DFT results

formula	space group	case	functional	remark	result
β-Ga2O3 (C2/m) with Br on 5.56% of the O sites (3.2×10²¹ cm⁻³)	-	periodic array of neutral dopants, site beside 3 Ga (1 of them tetrahedral), at the undoped r2SCAN lattice, no spin-orbit coupling	LAK on r²SCAN geometries	not checked against measurements; forms that distort the whole host were lower	number of delocalised electrons contributed per dopant 1
reaction NbO(OH)₂(g) + e⁻ → Nb(OH)₂⁻(g) + O(g)	-	-	r²SCAN-D4//ωB97X-D3(BJ)	not checked against measurements	thermodynamic threshold (T = 0 K) 7.20 eV
D022 Al3Hf(112) roughened by 0.5 monolayer of its own atoms on random lattice sites	-	configurational average (2 samples), supercell area A = 116 Å²	LAK + Boltzmann transport	the same calculation in r2SCAN missed its lab check on pure metals	complement of the specularity parameter, 1 - p (0 for specular scattering) 0.884; excess resistivity × film thickness per surface, thick-film limit, mean over current directions 23.38 μΩ cm nm; excess resistivity × film thickness per surface, thick-film limit, for current flow along [111̄] 26.90 μΩ cm nm; excess resistivity × film thickness per surface, thick-film limit, for current flow along [11̄0] 19.84 μΩ cm nm
Ni2Si	Pnma	F trapped at a vacancy of Ni, the lowest of the inequivalent Ni sites, F next to 1 Si, including the vacancy's formation, F taken from HF with release of H2, removed Ni referred to the pure element	RPBE on rescaled r²SCAN geometries	not checked against measurements	heat of solution without zero-point correction 3.23 eV; ZPE-corrected solution energy (ZPE from r2SCAN) 3.17 eV
the gas-phase silylation Ru(Me-amd)2(CO)2 + Si2H6 → Ru(Me-amd)(SiH3)(CO)2 + SiH3N(C(CH3)(NCH3))(CH3)	-	Me-amd: N,N'-dimethylacetamidinate	ωB97M-V//ωB97X-D3(BJ) (ωB97X-V for some structures)	not checked against measurements	enthalpy of reaction at 298 K -47.9 kJ/mol; ΔG of reaction at 100 °C and 1 bar -56.3 kJ/mol; ΔG of reaction at 200 °C and 1 bar -59.1 kJ/mol; ΔG of reaction at 300 °C and 1 bar -62.0 kJ/mol; ΔG of reaction at 400 °C and 1 bar -64.9 kJ/mol
CH₃N(C)CH₂CHCH₂* + O* → CH₃N(C)CH₂CCH₂* + OH* on Ni(111)	-	-	RPBE//rev-vdW-DF2	not checked against measurements	reaction energy for separately adsorbed reactants and products 0.42 eV
one Sb atom on free-standing graphene with a divacancy whose 4 rim atoms are alternately substituted by N and O	-	at the site where it adsorbs	r²SCAN+rVV10	-	Bader effective charge of Sb, positive for electron loss 1.64 e; Hirshfeld magnetic moment of Sb 0.00 Bohr magnetons; total spin moment of the cell 0 Bohr magnetons; minimum Sb–O distance 2.05 Å; minimum Sb–C distance 2.17 Å; minimum Sb–N distance 2.26 Å
an isolated pair of neutral Al and Bi atoms	-	lowest electronic state found, head-on collision, by centre-of-mass energy	scalar-relativistic ωB97M-V	not checked against measurements; lacks spin-orbit coupling, which matters here	closest-approach distance at 1 eV 1.991 Å; closest-approach distance at 3 eV 1.858 Å; closest-approach distance at 10 eV 1.629 Å; closest-approach distance at 30 eV 1.366 Å; closest-approach distance at 100 eV 1.072 Å
Si dangling bond (back-bonded to one Ge, one O and one Si) with added F near the interface between HfO₂/SiO₂ and Si₀.₇₅Ge₀.₂₅(001) strained to the Si lattice	-	interface 1 (upper (001) face of Si₀.₇₅Ge₀.₂₅ under SiO₂), 0.6 Å into Si₀.₇₅Ge₀.₂₅	HSE06	one site in one model; the site was built around H, so may be tight; a lower structure may be missing; not checked against measurements	energy change upon passivation, with atoms supplied by or released as F₂ molecules and the Fermi energy at the center of the Si₀.₇₅Ge₀.₂₅ bandgap (negative when exothermic) -5.18 eV; passivation reaction energy (negative if exothermic) from HF, releasing 1/2 H2 (Fermi level at mid-gap of Si0.75Ge0.25) -2.27 eV
gas-phase ion-pair formation e⁻ + GeCl3(OMe) → GeCl2(OMe)⁺ + Cl⁻ + e⁻	-	-	ωB97M-V//ωB97X-D3(BJ)	not checked against measurements	thermodynamic threshold (T = 0 K) 8.31 eV
a-InGaZnO₄ (cooling rate 270 K/ps)	-	O atom (bonded to 1 In, 1 Ga and 2 Zn; 3.62 Å from the defect) at interstitial H (charge +1; as a hydroxyl; nearest metals Zn at 2.4 Å, Zn at 2.5 Å, Ga at 2.6 Å, In at 2.8 Å and Zn at 2.8 Å)	r²SCAN	such values missed their lab check; a learned potential made the glass; includes a lasting rearrangement of the glass	¹⁷O quadrupole coupling C_Q (eQV_zz/h) -1.46 MHz; EFG tensor asymmetry 0.48
free-standing (101) slab of tetragonal (P42/nmc) HfO₂ with 6 cation layers	-	indexed on a 3.6 × 3.6 × 5.2 Å cell, bare, doped with 1 Si for Hf per 45 Å² cell, dopants in the second cation layer	r²SCAN on r²SCAN+rVV10 geometries	the same calculation in r2SCAN+rVV10 missed its lab check	segregation energy relative to the film center (negative = favorable) -0.159 eV per Si
α-cristobalite SiO₂(101) with 4.9 Q³ silanols/nm²	-	N atom (in C4H12NOSi; bonded to 2 C and Si; accepting an H bond from O) of the adsorbed product of the step O-SiH2(NEt2)* + N2O → O-SiH(NEt2)(OH)* + N2 (earlier: SiH2(NEt2)2 binds at O-H and loses NEt2 as HNEt2), surface coverage 0.61 nm⁻²	r²SCAN ΔSCF on r²SCAN+rVV10 geometries	not checked against measurements; the product may have lower forms	core-level N 1s binding-energy shift (relative to N bonded to 2 C and Si in gaseous SiH2(NEt2)2) 0.47 eV; initial-state part of the N 1s shift (relative to N bonded to 2 C and Si in gaseous SiH2(NEt2)2) 1.03 eV; final-state (screening) part of the N 1s shift (relative to N bonded to 2 C and Si in gaseous SiH2(NEt2)2) -0.56 eV
zinc-blende InSb	-	sulfur on the antimony site (SSb)	r²SCAN+rVV10 with HSE06 band edges + a hydrogenic model with r²SCAN's band mass	an unsure finite-size correction; spin-orbit coupling matters here, and is left out; this method missed its lab check	E(0/1+) - E_VBM 0.36 eV; donor ionization energy (0/1+) 0.00 eV
gas-phase dissociative ionization e⁻ + GeCp2 → GeCp + Cp⁺ + 2 e⁻	-	-	PBE0-D3(BJ)//ωB97X-D3(BJ)	not checked against measurements	thermodynamic threshold (T = 0 K) 10.99 eV
Al₂Ti	Cmmm	Ti-rich by 0.2 at.%, lattice parameter a smaller than b	RPBE + transition-state theory with r²SCAN vibrations	the same calculation in r2SCAN missed its lab check on diffusion in compounds; a lower path may exist	local Arrhenius slope −kB ∂ln D/∂(1/T) at 300 °C for net-transport, non-tracer D of whole formula units along c 2.36 eV; log10 Dc of whole formula units (Dc in cm²/s, net transport along c, not tracer) at 100 °C -35.6; log10 Dc of whole formula units (Dc in cm²/s, net transport along c, not tracer) at 300 °C -24.5; log10 Dc of whole formula units (Dc in cm²/s, net transport along c, not tracer) at 400 °C -21.4